Calculated properties

Within r²SCAN on HSE06 geometries, Be on Al's site in alpha-Al2O3 (space group R-3c) (charge 0, spin 1/2, about C1 symmetry, nucleus: O with 4 Al at 1.87 to 2.03 Å, 2.46 Å from the atom with the most spin) is found to have an e²qQ/h for ¹⁷O of -1.02 MHz and a N↑ − N↓ in the atom's Voronoi cell of 0.152 electrons.
two GaSe-type Ga$_2$SSe layers, Se-Ga-Ga-S (from the bottom) on S-Ga-Ga-Se (from the bottom), AbbA CbbC stacked (stacking sequence read from the bottom up, capital letters denote anions) was studied in optB86b-vdW (remark: not checked against measurements), where its absolute VBM position (referenced to the vacuum above) equals -5.990 eV and its conduction band minimum relative to the top vacuum level equals -4.290 eV.
Sc on Ga's site next to a vacancy of Ga in wurtzite GaN (space group P63mc) (charge -1, spin 1, about Cs symmetry, nucleus: Ga with 4 N at 1.92 to 1.96 Å, 1.92 Å from the atom with the most spin, mean of 2 alike) was studied in r²SCAN on HSE06 geometries (remark: the isotropic part lacks core polarization; in a test radical the isotropic part was over 25% off the all-electron value), where its isotropic hf interaction constant a of ⁶⁹Ga equals -51.7 MHz and its b(⁶⁹Ga) (axial hf term, A∥ = a + 2b) equals 0.48 MHz.
the reaction Cu(hfac)2(g) + 4 H2O(g) → Cu(s) + Hhfac(g) + 3 CO2(g) + C2H2(g) + 6 HF(g) (Hhfac: hexafluoroacetylacetone (enol), hfac: hexafluoroacetylacetonate) was studied in optB88-vdW//rev-vdW-DF2 (remark: this method missed its lab check, putting depositions too far uphill), where its reaction energy (electronic) equals -0.35 eV, its Gibbs free energy of reaction at 200 °C and 1 bar partial pressure of each gas equals -5.06 eV, its Gibbs free energy of reaction at 300 °C and 1 bar partial pressure of each gas equals -5.96 eV and its Gibbs free energy of reaction at 400 °C and 1 bar partial pressure of each gas equals -6.86 eV.
The etch step (*O)3Si(NH2) + HCl(g) → (*O)2SiCl(NH2) + *OH (HCl breaking the Si-O back bond) on low-cristobalite SiO$_2$(101) with 4.9 NH$_2$ per square nanometre (supercell cross-section 1.63 nm²) was studied in HSE06-D3(BJ)//r²SCAN+rVV10 with a ωB97M-V cluster correction (remark: not checked against measurements; a proton is already shared or passed in the adsorbed state; the surface is metastable, as it has a lower form), where its pre-reaction adsorption energy (negative = favorable) equals -0.64 eV.
Within r2SCAN meta-GGA, the Al$_{Ga}$–Li$_{Ga}$ center in β-Ga$_2$O$_3$ (space group C2/m) (charge state -2, at the Ga site coordinated by 6 O at 1.94–2.07 Å) is found to have a Bader charge of one O atom 1.2 Å from the defect center of -1.44 e, a Bader charge of one O atom 1.5 Å from the defect center of -1.40 e, a Bader charge of one O atom 2.4 Å from the defect center of -1.39 e, a Bader charge of one O atom 2.5 Å from the defect center (lower value of the 2 types at that distance) of -1.39 e, a Bader charge on a single O atom at 2.5 Å from the defect centre, the higher of 2 distinct values there of -1.29 e and a Bader charge of one O atom 2.6 Å from the defect center of -1.31 e.
the F interstitial at the coincidence-lattice interface between RuAl(110) and Ti(0001) (A = 1.26 nm² per solute, coincidence lattice of 10:18 surface meshes, azimuthal rotation 5.3°, Ti strained by -2.2% and -4.2%) was studied in RPBE (remark: not checked against measurements; an idealized interface, with no sites tried inside the Ti; a lower, rearranged form isn't counted; it has slipped into the other material's first layer), where its interstitial segregation energy from bulk RuAl at the lowest-energy segregation site (negative if exothermic) equals -3.77 eV.
Within r²SCAN with half a core hole, an O atom (neighbours In at 2.06 Å (which has 5 O), In at 2.16 Å (5 O), In at 2.32 Å (6 O); 2.36 Å from the defect) at an O vacancy (charge +2; the missing O was bonded to 4 In; nearest metals In at 2.1 Å, In at 2.2 Å, In at 2.4 Å, In at 2.8 Å and In at 3.6 Å) in indium zinc oxide (amorphous, 5 In per 1 Zn) (smeared by 1 eV, energy axis anchored to the peak position measured for ZnO) (remark: such values missed their lab check; a learned potential made the glass) is found to have an O K-edge absorption threshold (taken at a cross-section of 0.25 Mb) of 529.89 eV, a center of gravity of the O K-edge absorption from 528 to 548 eV of 537.99 eV, a location of the 1st of 4 maxima in the O K-edge absorption cross-section of 533.4 eV, an energy position of oxygen K-edge XANES peak 2 of 4 of 536.3 eV, an energy of the 3rd of 4 peaks in the O K-edge XAS spectrum of 541.5 eV and an energy of the 4th of 4 peaks in the oxygen K-edge X-ray absorption spectrum of 546.7 eV.
Within BEEF-vdW on rescaled rev-vdW-DF2 geometries, F out-diffusion at Sc-terminated ScSi(010) (axes c < a < b, the most weakly bound atom of an adsorbed layer of 5.2 F atoms/nm² (3 per cell), with the others left on the surface, from its most stable site up to 2.15 Å deep to that on the surface) (remark: not checked against measurements; a lower route may have been missed; the saddle leads to a state with another adatom moved) is found to have an effective barrier for the overall process, ZPE not included of 0.13 eV.
Within LAK on r²SCAN geometries, diamond (Fd-3m) with Sb on 0.781% of the C sites (1.4×10²¹ cm⁻³) (periodic array of neutral dopants, at the undoped r2SCAN lattice, no spin-orbit coupling) (remark: the same calculation in HSE06 missed its lab check) is found to have a theoretical carrier-induced bandgap shift at matched electron density (undoped host, uniform neutralising background) of -0.007 eV, an optical mass m$_{opt}$ with the donors replaced by host atoms and jellium at the same free-electron count of 0.412 m_e and an unscreened plasma frequency of the undoped host with the same number of electrons in a jellium background of 2.15 eV.
Within r2SCAN meta-GGA, Pt$_{Zn}$ in zinc-blende ZnS is found to have a platinum Bader net charge at a total defect charge of 0 of 0.29 e, a platinum Bader net charge at a total defect charge of -1 of 0.06 e and a platinum Bader net charge at a total defect charge of -2 of -0.25 e.
Within RPBE, one adsorbed Mg atom on an Mo(100) substrate (remark: the same calculation in r2SCAN+rVV10 missed its lab check on barriers; the program warned about an electronic state) is found to have an adatom migration barrier for hopping in the most favorable direction of 0.442 eV.